DFT results

Mg(VO)2(PO4)2 in C2/m, monoclinic
functional: r²SCAN+U
average volume per atom: 11.7 A^3/atom

Rb2YNpSe4 in P2/m, monoclinic
functional: r²SCAN+rVV10
average volume per atom: 31.1 A^3/atom

Ag3SnTe2 in C2/m, monoclinic
functional: r²SCAN+rVV10
average volume per atom: 27.4 A^3/atom

Sc2Zn2Al in Immm, orthorhombic
functional: r2SCAN
average volume per atom: 18.5 A^3/atom